At the PET-OMat-S+D3(BJ) (machine-learned potential) level, CuAu-ordered GaAs<sub>0.5</sub>P<sub>0.5</sub> (#115) ((001) biaxial strain, ε = -4.5%) shows a total energy per atom referenced to zero strain of 36.02 meV/atom and an average in-plane normal stress (+ tensile, − compressive) of -6.352 GPa.